4H-SiC [P63mc], interstitial B, 4H polytype, charge +3, no free-carrier scattering, 1e20 defects/cm³, averaged over directions | PBEsol (partly with r²SCAN force constants) + T-matrix and Boltzmann transport (remark: the same calculation in r2SCAN missed its lab check on dopants that give free carriers; the defect's scattering is probably a little low; from a small supercell, whose images affect the defect strongly) | reduction in lattice thermal conductivity at 300 K 28 % | 1/κ$_{defective}$ − 1/κ$_{pristine}$ at 300 K 0.90 m K/kW